Calculated properties

Calculations on an N atom (in H8NSi3; bonded to 3 Si) of reacted trisilylamine (split into H8NSi3 (on Ge) and H (on Ge)) on clean Ge(100)-p(2×2) with buckled dimers (surface coverage 0.78 nm⁻²) with PBEsol ΔSCF on r2SCAN+rVV10 geometries (remark: its lab check passed, but had no case like this; other products may be lower) yield a BE(N 1s) relative to E<sub>vac</sub> of the surface prior to adsorption (single-line experimental calibration) of 403.02 eV.
With harmonic transition-state theory on RPBE//rev-vdW-DF2, we obtain for the reaction Al(CH3)F2* → AlF2* + CH3* on Al-terminated RuAl(100) a log10 of the forward rate coefficient in s⁻¹ at 200 °C of -1.9, a log10 of the forward rate coefficient in s⁻¹ at 300 °C of 0.7, a log10 of the forward rate coefficient in s⁻¹ at 400 °C of 2.6, a log10 k<sub>b</sub> (s⁻¹ per site, unit coverages) at 300 °C of 6.6 and a log10 γ at 300 °C, γ = reaction probability per gas-surface collision of -2.4.
With LAK on r2SCAN geometries, we obtain for an O atom (bonded to 2 In and 1 Ga; 3.18 Å from the defect) at an O vacancy (charge 0; the missing O was bonded to 3 In and 1 Ga; nearest metals Ga at 1.5 Å, In at 1.8 Å, In at 2.4 Å, In at 3.3 Å and Ga at 3.3 Å) in amorphous InGaO_x (In/Ga = 3/1) (remark: such values missed their lab check; a learned potential made the glass) a NQCC C_Q for ¹⁷O of 2.65 MHz.
Calculations on arsenic on the tungsten site (As<sub>W</sub>) in O<sub>3</sub>W in P2<sub>1</sub>/c, #14 with r²SCAN (remark: this charge state isn't settled) yield an on-site magnetic moment of As in the +2 charge state, integrated over the PAW sphere of -0.01 Bohr magnetons.
Calculations on gaseous MoO3 (10 Pa in 100 Pa of N2) with unimolecular rate theory on r2SCAN-D4//PBE0-D3(BJ) (remark: the same calculation in ωB97M-V missed its lab check on main-group rates) yield a log10 of an upper bound on the total one-step unimolecular decomposition rate in s⁻¹ at 100 °C of -68.6, a log10 of an upper bound on the total one-step unimolecular decomposition rate in s⁻¹ at 200 °C of -51.3, a log10 of an upper bound on the total one-step unimolecular decomposition rate in s⁻¹ at 300 °C of -40.1 and a log10 of an upper bound on the total one-step unimolecular decomposition rate in s⁻¹ at 400 °C of -32.3.
Calculations on the gas-phase ion-pair formation e⁻ + Ge(SH)4 → Ge(SH)3⁺ + SH⁻ + e⁻ with r2SCAN-D4//ωB97X-D3(BJ) (remark: not checked against measurements) yield a thermochemical threshold at 0 K of 7.80 eV.
Calculations on the reaction O-H* + MoF6 → O-MoF5* + HF at a full inhibitor layer of (dimethylamino)trimethylsilane (bound by SiMe3(NMe2) + H* → SiC3H9* + C2H7N; 2.8 per nm²) on non-crystalline SiO<sub>2</sub> with 4.1 surface OH groups per square nanometer (1.45 nm² periodic slab model) with HSE06-D3(BJ)//r2SCAN+rVV10 (remark: not checked against measurements; one patch of a glass that a learned potential made; the slab has a lower form) yield an apparent barrier (transition state vs. separated reactants) of 1.74 eV, a barrier height measured from the adsorbed state of 2.11 eV, a ΔE<sub>r</sub> for forming the adsorbed products from the non-interacting reactants of 0.51 eV and a reaction energy from the separated reactants to the separated products of 0.80 eV.
With RPBE-D3//r2SCAN+rVV10, we obtain for HfCp(NMe2)3 adsorbed on Si(110), with one H on each top Si atom (molecular adsorbate, areal density 0.80 nm⁻²) (remark: not checked against measurements) an E<sub>ads</sub> (negative for stable adsorption) of -0.59 eV.
With PBEsol, we obtain for W_5 cluster on monolayer MoTe<sub>2</sub> (lowest-lying isomer found, unreacted with the support) (remark: the same calculation in r2SCAN+rVV10 missed its lab check) a formation energy per atom relative to the bulk metal of 3.55 eV and a per-atom atomization energy of the supported cluster, to free atoms and the bare surface of 5.60 eV.
Calculations on gaseous GeMe(OMe)3⁻ (doublet, anion of: trimethoxy(methyl)germane) with ωB97X-D3(BJ) (remark: the ion is at best metastable) yield a largest ∠O–Ge–O of 167 deg.
With HSE06, we obtain for an O vacancy holding one H in amorphous In-Ga-Zn oxide (In:Ga:Zn = 5:1:6) (20 sampled sites that can trap electrons, Fermi level at the conduction band minimum) (remark: a learned potential made the glass; not checked against measurements) a share of sites most stable in charge state +1 of 100 %.
Calculations on W on Al's site in YAl3N4 in Cm (an ordered alloy, on the 2a site with 4 N neighbours at a mean 1.96 Å) with G₀W₀@r2SCAN + r2SCAN relaxation energies (remark: spin-orbit coupling matters here, and is left out; less sure for a partly filled d or f shell; an unsure finite-size correction; the host's gap may be too narrow; not converged with the cell's size; not checked against measurements) yield a triple donor level (3+/2+) above E<sub>v</sub> of 1.86 eV.
With PBEsol + harmonic transition-state theory on rescaled r2SCAN geometries and vibrations, we obtain for fluorine interstitial migration in AlTi in P4/mmm, #123 (∥ [001] (fastest axis), P_HF = P_H<sub>2</sub> = 1 bar, dilute behavior assumed, formation of compound phases excluded) (remark: not checked against measurements; run without spin, though r2SCAN would give the crystal moments) a log10 P (permeability in atoms/m/s, T = 100 °C) of -2.1, a log10 P (permeability in atoms/m/s, T = 400 °C) of 6.9 and a log10 P (permeability in atoms/m/s, T = 800 °C) of 11.2.
With LAK on r2SCAN geometries, we obtain for a Zn atom (bonded to 4 O; to 5 O without the defect; 3.78 Å from the defect) at interstitial H (charge -1; as a hydroxyl; nearest metals Zn at 2.3 Å, In at 2.6 Å, Zn at 2.9 Å, In at 2.9 Å and Ga at 2.9 Å) in reduced-density amorphous InGaZnO<sub>4</sub> (ρ = 5.53 g cm⁻³) (remark: such values missed their lab check; a learned potential made the glass; metals trap two of the electrons, and in HSE06 such forms are almost never as stable as charge +1) an electric quadrupole interaction constant C_Q(⁶⁷Zn) of 28.4 MHz.
With r2SCAN+rVV10, we obtain for perovskite GdScO3 ((001) film at -1% biaxial strain, space group P21/m) (remark: not checked against measurements; 4f levels left out) an oxygen character of the valence-band-edge states of 0.95, a Sc contribution to the conduction band minimum of 0.79, a Gd contribution to the conduction band minimum of 0.12 and an O contribution to the conduction band minimum of 0.09.
With LAK on r2SCAN geometries, we obtain for a Ga atom (bonded to 4 O; 3.10 Å from the defect) at interstitial H (charge -1; as a hydroxyl; nearest metals Zn at 2.4 Å, Zn at 2.4 Å, Ga at 3.1 Å, In at 3.4 Å and Ga at 3.4 Å) in a-InGaZnO (In:Ga:Zn = 1:1:4) (remark: such values missed their lab check; a learned potential made the glass; metals trap two of the electrons, and in HSE06 such forms are almost never as stable as charge +1) a C_Q (e²qQ/h) of ⁷¹Ga of 11.7 MHz.
Calculations on the reaction Mo(PhEt)2 → Mo(PhEt)* + PhEt* (Mo(PhEt)2 = bis(ethylbenzene)molybdenum) on Pt (111), bare (1.07 nm² periodic slab model) with r2SCAN+rVV10 (remark: this method missed its lab check on barriers; a structure isn't fully relaxed; from a constrained structure, not a true saddle; its electronic state is in doubt) yield an apparent barrier (transition state vs. separated reactants) of -2.96 eV.
With r2SCAN with HSE06 band edges, we obtain for interstitial Au in 4H-SiC in P63mc (remark: a lower state may be missing; spin-orbit coupling matters here, and is left out; less sure for a partly filled d or f shell; the host's gap may be too narrow; the guest may have taken a host atom's site) a double donor level (2+/1+) above E<sub>v</sub> of 0.74 eV and a double donor level (2+/1+) below E<sub>c</sub> of 2.40 eV.
Calculations on Ru on Ta's site in Ta2AlC in P63/mmc with PBEsol on r2SCAN geometries (remark: not checked against measurements) yield a heat of solution of ruthenium (references: bulk Ru and bulk Ta) of 1.59 eV.
Calculations on breakdown of Sc(CH<sub>3</sub>)I<sub>2</sub> already adsorbed on Al/Sc-terminated Al<sub>3</sub>Sc(111) into ScI<sub>2</sub>* and CH<sub>3</sub>* with harmonic transition-state theory on RPBE//rev-vdW-DF2 yield a log10 of the forward rate coefficient in s⁻¹ at 200 °C of 6.3, a log10 of the forward rate coefficient in s⁻¹ at 300 °C of 7.5, a log10 of the forward rate coefficient in s⁻¹ at 400 °C of 8.3 and a log10 k<sub>b</sub> (s⁻¹ per site, unit coverages) at 300 °C of 9.2.
Calculations on the aqueous conversion of [VO2(H2PO4)(OH)]⁻ (tetrahedral, singlet, ligand bound by 1 phosphoryl O, protonated at phosphoryl O ×2) to [VO2(HPO4)(H2O)]⁻ (trigonal bipyramidal, singlet, ligand bound by 2 phosphoryl O, protonated at phosphoryl O) (balanced by liquid water; ligand, in any protonation state: phosphate) with LC-ωPBE-D3(BJ)/SMD//B3LYP-D4 with no outer waters (remark: not checked against measurements) yield a change in standard Gibbs free energy at 25 °C of 10.6 kJ/mol.
Calculations on gaseous GeCl3(Me-amd) (name: trichloro(N,N'-dimethylacetamidinato)germane) with ωB97X-D3(BJ) yield an energy of zero-point vibrations of 3.741 eV.
Calculations on the reaction in which peracetic acid oxidizes the Si–Sn bond of the SiGeSn model cluster Si(OH)<sub>3</sub>–SnH<sub>3</sub> in water (stepwise oxidation mechanism, 3 additional explicit waters, etchant concentration 1 mol/L) with ωB97M-V/SMD//B3LYP-D4 (remark: this method missed its lab check) yield a gas-phase electronic term ΔE‡_gas of the Gibbs energy of activation at 25 °C of -8.9 kJ/mol, a continuum solvation contribution to ΔG‡ at 25 °C of 3.8 kJ/mol, a ΔZPE term of the free-energy barrier ΔG‡ at 25 °C of 10.9 kJ/mol, a thermal enthalpy contribution to the Gibbs free energy of activation at 25 °C of -1.7 kJ/mol and an entropic barrier −TΔS‡ at 25 °C of 58.7 kJ/mol.
With BEEF-vdW on rescaled rev-vdW-DF2 geometries, we obtain for interstitial F in the subsurface of Al/Ni-terminated NiAl(110) (1.4 F nm⁻², minimum-energy site for 2.15 Å ≤ depth ≤ 4.3 Å) (remark: the same calculation in rev-vdW-DF2 missed its lab check on pure metals) a fluorine incorporation energy for μ_F = E(HF) − ½ E(H<sub>2</sub>) (gas-phase references, negative if exothermic) of 2.55 eV.